First-principles data

Hf3Ge2 (P4/mbm), (100) surface, 14.2 Å film / DFT-PBEsol / work function: 3.94 eV
delta′-NbN (P63/mmc), (10-10) surface, 5.1 Å film / r2SCAN+rVV10 / work function: 3.74 eV; vs expt.: NbN (phase not stated): work function = 3.92 eV
ZrSnSe4 (P2/m), isolated sheet, 1L nanosheet / optB88-vdW / work function: 6.22 eV
Fe3MnPtNi (P4mm), (110) slab, 3.6 Å slab / DFT (LDA) / work function: 4.65 eV
Ti3CrCN3 (Cm), (010) surface, 4.5 Å film / DFT-PBEsol / work function: 3.76 eV
rock-salt ZrC (Fm-3m), (001) surface, 11.7 Å film / DFT-PBEsol / work function: 4.20 eV; vs expt.: ZrC (Fm-3m): work function = 3.8 eV
hcp Cd, (10-10) slab, 10.2 Å slab / DFT-PBEsol / work function: 4.26 eV; vs expt.: Cd (P63/mmc): work function = 4 eV (photoelectric)
Sc2V (P-6m2), (11-20) surface, 7.0 Å film / DFT-PBEsol / work function: 3.82 eV
TaC, (001)-oriented film, ~11 Å thick, outermost Ta replaced by Ti / BLYP / work function: 3.66 eV
Al2NP (R-3m), (11-20) slab, 4.7 Å slab / DFT-r2SCAN / work function: 4.82 eV
Y2Al3As2, (001) film, about 14 Å thick (on the ordered crystal's own axes), with Sb for the outermost As / DFT-PBEsol / work function: 4.00 eV
TiVSi4 (Amm2), (010) slab, 5.2 Å slab / AM05 / work function: 4.27 eV
NbAl3, (100)-oriented film, ~8 Å thick, outermost Al replaced by W / DFT-PBE / work function: 4.86 eV
TiMo6 (C2/m), (100) slab, 8.9 Å slab / DFT-PBEsol / work function: 4.13 eV
Hf2ZrCN2 (Imm2), (010) slab, 4.5 Å slab / DFT-PBE / work function: 2.45 eV
KNiS2 (C2/c), (001) slab, 10.2 Å slab / DFT-PBE / work function: 4.83 eV